{"compound": "Al3PtIr14", "space_group": "Pm", "system": "two dopants in close proximity", "method": "HISS", "remark": "doubtful: it includes the strain energy of another functional's geometry", "E(pair) − E(isolated defects) [eV]": 0.149}
{"compound": "Ga4Mo7TaC4", "space_group": "Aem2", "system": "dopants on mutually distant sites", "method": "HSE12s", "remark": "doubtful: it includes the strain energy of another functional's geometry", "E(pair) − E(isolated defects) [eV]": 0.015}
{"compound": "IrAl7Pd8", "space_group": "P1", "system": "two dopants in close proximity", "method": "PET-OMAD-S (machine-learned potential)", "E(pair) − E(isolated defects) [eV]": -0.249}
{"compound": "In7CdSe8", "space_group": "Cm", "system": "dopants on mutually distant sites", "method": "PBEsol+D3", "remark": "doubtful: it includes the strain energy of another functional's geometry", "E(pair) − E(isolated defects) [eV]": 0.051}
{"compound": "AgCu8Au9", "space_group": "Cm", "system": "dopants on mutually distant sites", "method": "EAM (force field)", "remark": "doubtful: the cell, or its vacuum, may be too small for this result", "E(pair) − E(isolated defects) [eV]": 0.013}
{"compound": "ReSi5N8", "space_group": "P1", "system": "middle impurity pair", "method": "r2SCAN", "remark": "doubtful: the reference from which the result counts may be unsound", "E(pair) − E(isolated defects) [eV]": -0.866}
{"compound": "Sn4Si2Ge5N", "space_group": "Cm", "system": "close pair", "method": "PBEsol", "remark": "doubtful: the cells may differ in a second way, such as a distortion that only some of them made, so their differences needn't come from the stated change", "E(pair) − E(isolated defects) [eV]": -1.477}
{"compound": "Ga12K11CsH12", "space_group": "C2/m", "system": "two dopants in close proximity", "method": "r2SCAN+D4", "remark": "doubtful: it includes the strain energy of another functional's geometry", "E(pair) − E(isolated defects) [eV]": -0.012}
{"compound": "Ga6Cu5ScSi", "space_group": "P1", "system": "middle impurity pair", "method": "r2SCAN", "remark": "doubtful: the reference from which the result counts may be unsound", "E(pair) − E(isolated defects) [eV]": -0.056}
{"compound": "Ga5CdIn2Se6S2", "space_group": "Cm", "system": "dopants on mutually distant sites", "method": "r2SCAN+D3(BJ)", "remark": "doubtful: the reference from which the result counts may be unsound", "E(pair) − E(isolated defects) [eV]": 0.108}
{"compound": "Zn3Cd4SeS6", "space_group": "C2", "system": "middle impurity pair", "method": "vdW-DF2", "remark": "doubtful: it includes the strain energy of another functional's geometry", "E(pair) − E(isolated defects) [eV]": 0.004}
{"compound": "SnGa8Fr6", "space_group": "Cm", "system": "two dopants in close proximity", "method": "HSE06", "remark": "doubtful: it includes the strain energy of another functional's geometry", "E(pair) − E(isolated defects) [eV]": 0.278}
{"compound": "Sn2Zn2Ag4S2Te5I", "space_group": "P1", "system": "dopants on mutually distant sites", "method": "rVV10+U", "remark": "doubtful: it includes the strain energy of another functional's geometry", "E(pair) − E(isolated defects) [eV]": 0.091}
{"compound": "Fe9AlSi6", "space_group": "P1", "system": "middle impurity pair", "method": "MACE-MPA-0 (machine-learned potential)", "remark": "doubtful: the cells may differ in a second way, such as a distortion that only some of them made, so their differences needn't come from the stated change", "E(pair) − E(isolated defects) [eV]": 0.376}
{"compound": "ordered In3Se3.5S0.5", "space_group": "R3m", "system": "dopants on mutually distant sites", "method": "r2SCAN+rVV10", "remark": "doubtful: it includes the strain energy of another functional's geometry", "E(pair) − E(isolated defects) [eV]": 0.057}
{"compound": "ordered Ge4RuAs0.5P3.5", "space_group": "P1", "system": "dopants on mutually distant sites", "method": "r2SCAN+D3(BJ)-ATM", "remark": "doubtful: it includes the strain energy of another functional's geometry", "E(pair) − E(isolated defects) [eV]": 0.015}
{"compound": "Al2Mo2B7C", "space_group": "Fmm2", "system": "dopants on mutually distant sites", "method": "HSE06", "remark": "doubtful: it includes the strain energy of another functional's geometry", "E(pair) − E(isolated defects) [eV]": -0.173}
{"compound": "Ga5NaS9", "space_group": "P1", "system": "middle impurity pair", "method": "MS0", "remark": "doubtful: it includes the strain energy of another functional's geometry", "E(pair) − E(isolated defects) [eV]": 0.273}
{"compound": "Ti15Te10Br2", "space_group": "Cm", "system": "two dopants in close proximity", "method": "PET-OMAD-S (machine-learned potential)", "E(pair) − E(isolated defects) [eV]": -0.016}
{"compound": "SnIn7La4Ca2Sr2", "space_group": "Cm", "system": "middle impurity pair", "method": "HSE06", "remark": "doubtful: it includes the strain energy of another functional's geometry", "E(pair) − E(isolated defects) [eV]": 0.095}
{"compound": "MgAg5Bi2Se8", "space_group": "P1", "system": "close pair", "method": "LDA", "remark": "doubtful: it includes the strain energy of another functional's geometry", "E(pair) − E(isolated defects) [eV]": -0.054}
{"compound": "Pb2Ga19N9P12", "space_group": "P1", "system": "dopants on mutually distant sites", "method": "HSE06", "remark": "doubtful: it includes the strain energy of another functional's geometry", "E(pair) − E(isolated defects) [eV]": -0.116}
{"compound": "Ta4CrMo5C4N6", "space_group": "P3m1", "system": "far pair", "method": "PET-OMat-S (machine-learned potential)", "remark": "doubtful: the cells may differ in a second way, such as a distortion that only some of them made, so their differences needn't come from the stated change", "E(pair) − E(isolated defects) [eV]": 0.167}
{"compound": "In9Au16Pd2", "space_group": "Cm", "system": "dopants on mutually distant sites", "method": "BEEF-vdW", "remark": "doubtful: it includes the strain energy of another functional's geometry", "E(pair) − E(isolated defects) [eV]": -0.055}